First-principles data

formula	symmetry	functional	result
Cu3Sn2Si3P6	I-43m	HSEsol	calculated Eg 0.48 eV
Ba2Sr4PbFe4O10Cl6	P4/mmm	r²SCAN+U	ΔEf -2.40 eV/atom